CuMnGaS3 (C2221) by r2SCAN+rVV10 -> volume per atom 19 Å³ per atom
HfTiCN (R3m) by r²SCAN -> crystallographic density Dx 9.55 g cm⁻³, energy relative to the most stable decomposition products 53 meV per atom, crystal binding energy relative to isolated atoms 7.35 eV per atom, density of states at the Fermi level 0.30 per eV per atom
La(CN2)Cl (P21/m) by r2SCAN+rVV10 -> bulk modulus 86 GPa
Cd2GeSiP4 (I-4) by r2SCAN+rVV10 -> bulk modulus 81 GPa
yttrium zinc germanide (YZnGe) (P63/mmc) by r²SCAN -> total magnetic moment per atom 0.0 μ_B/atom
Mn-Al compound Mn4Al3 (I4/mmm), without spin polarization by r²SCAN -> E_f 0.0 eV per atom
Sc-Fe-Al compound Sc6FeAl2 (P-62m) by r²SCAN -> maximum local magnetic moment 2.14 μ_B, saturation magnetization 0.05 T, absolute spin polarisation at the Fermi level 27 %, energy of the lowest non-ferromagnetic order relative to the ferromagnetic state 28 meV per magnetic atom
Zr4Sb2O11 (C2/c) by HSE06 with spin-orbit coupling where it matters, at 300 K -> density of states effective mass for electrons mde with the HSE06 hybrid functional 1.02 m0
strontium molybdenum oxide (SrMo2O4) (I41/amd) by r2SCAN+U -> bulk modulus 133 GPa
BaSm2FeS5 (I4/mcm), (112) surface by r²SCAN -> work function Φ 4.6 eV
In3AlP4 (P-43m), interstitial N by the study of a defect (r2SCAN, against HSE06's band edges) -> ΔEf of the defect at midgap under optimal growth conditions for its formation 3.51 eV, interstitial E_f at EF = Eg/2 (elemental chemical potential) 1.74 eV
copper hafnium nitride (CuHf4N3) (R-3m) by r²SCAN -> volume per atom 13 Å³ per atom